| Formula | Symmetry | Method | Calculated bandgap energy [eV] | expt. |
|---|---|---|---|---|
| HgK₄As₂ | R3̄m | HSE06 | 1.36 | - |
| ferroelectric LiNbO3 | R3c | r2SCANh | 4.89 | band gap 4.2 eV (trigonal, single crystal) |
| RuRb₂Cl₄F₂ | C2/m | r2SCAN+rVV10 | 0.81 | - |
| TcCoCl₆ | R3 | r2SCAN+U+rVV10 | 1.75 | - |